{"compound": "CaMgSi₂O₆ (amorphous)", "system": "one He atom, at one cell's bottleneck, in a ring of 3 Ca, 1 Mg, 2 Si and 6 O atoms, centred 1.56 Å from the nearest atom of the undisturbed glass, closest contact He to O 2.15 Å", "method": "r2SCAN+rVV10", "remark": "a learned potential made the glass; bonds of the glass change", "distance covered in the barrier-crossing hop [angstrom]": 5.6, "maximum net displacement of a glass atom in the jump over the barrier [angstrom]": 0.3, "barrier height of that single hop above the higher of its two minima, at coarser numerical settings [eV]": 0.29, "saddle-point energy of that single hop relative to its lower-energy endpoint (lower-precision settings) [eV]": 0.92}
{"compound": "4H-SiC", "space_group": "P6₃mc", "system": "(Sc(Si) + Ti(Si)) complex, 4H polytype, charge 0, spin 1/2, on the quasi-cubic site of Si and the quasi-cubic site of Si, about C1 symmetry, nucleus: Si with 4 C at 1.86 to 1.88 Å, 1.86 Å from the atom with the most spin, mean of 2 alike", "method": "DD-PBE0 on HSE06 geometries", "remark": "the isotropic part lacks core polarization", "isotropic hyperfine interaction with the ²⁹Si nucleus [MHz]": 25.0, "²⁹Si anisotropic hyperfine parameter b (with A∥ = a + 2b) [MHz]": 0.48}
{"compound": "Cd_B-doped cubic BN (F-43m) at 1.56% B-site occupancy (1.3×10^21 cm^-3)", "system": "neutral dopants arranged periodically, fixed undoped r2SCAN cell, without spin-orbit interaction", "method": "LAK on r2SCAN geometries", "remark": "not checked against measurements", "magnetic moment per dopant atom [μB]": 1, "spin magnetic moment at the Cd site [μB]": 0.15, "contribution of Cd's neighbours to the magnetic moment [μB]": 0.47}
{"compound": "V_O–N complex near the a-Al₂O₃/a-InGaZnO₄ interface", "system": "within non-crystalline InGaZnO₄, 2.4 Å from interface no. 1", "method": "TASK", "remark": "one site in one model; a metastable level in HSE06; the glass itself may hold the carrier; the defect moves or rebonds away from this site; includes a wider rearrangement of the stack; its depth differs with its charge; the same calculation in HSE06 missed its lab check", "(+4/+3) charge transition level above the a-InGaZnO₄ VBM [eV]": 1.95}
{"compound": "reaction SiH3CH3* → SiH2CH3* + H* on Si-terminated PtSi(011) (axes b < a < c) precovered with 4.4 PF3 per nm²", "system": "in-plane cell area 1.58 nm²", "method": "RPBE//rev-vdW-DF2", "remark": "the layer has a lower arrangement that the search missed; counts from the reactant's rearranged layer; the search may have missed a lower arrangement of the layer; any barrier to entering the layer is left out", "Ea,app (from the gas-phase reactant) [eV]": 1.17}
{"compound": "cubic RhAl", "space_group": "Pm-3m", "system": "I trapped at a vacancy of Rh, I coordination: 8 Al + 6 Rh, vacancy E_f included, I ref.: HI with H₂ evolved, Rh ref.: pure element", "method": "r2SCAN+rVV10 on rescaled r2SCAN geometries", "remark": "not checked against measurements", "energy of solution ΔE_sol (ZPE not included) [eV]": 7.95, "solution energy including r2SCAN zero-point energy [eV]": 7.97}
{"compound": "non-crystalline In–Ga–Zn oxide with [In]:[Ga]:[Zn] = 10:1:1", "system": "In atom (bonded to 4 O; to 5 O without the defect; 2.55 Å from the defect) at an O vacancy (charge +2; the missing O was bonded to 4 In; nearest metals In at 2.1 Å, In at 2.2 Å, In at 2.5 Å, In at 2.6 Å and Zn at 3.4 Å)", "method": "r²SCAN", "remark": "not checked against measurements; a learned potential made the glass; without the cell's charged background, about 0.2 eV higher per unit of positive charge; with the core hole its sign may differ", "ΔEB(In 1s, initial state) with respect to the pristine-film In average [eV]": 0.40, "initial-state contribution to the In 1s binding energy shift, referenced to the same atom with no defect present [eV]": 0.32}
{"compound": "the aqueous conversion of [Hf(C7H3NO4)(OH)2(H2O)2] (pentagonal bipyramidal, singlet, ligand bound by 2 carboxyl O and 1 ring N) to [Hf(C7H3NO4)(OH)2(H2O)] (octahedral, singlet, ligand bound by 2 carboxyl O and 1 ring N)", "system": "balanced by liquid water; ligand, in any protonation state: dipicolinate", "method": "ωB97M-V/SMD//B3LYP-D4 with no outer waters", "remark": "not checked against measurements", "standard free energy change ΔG° at 25 °C [kJ/mol]": 21.9}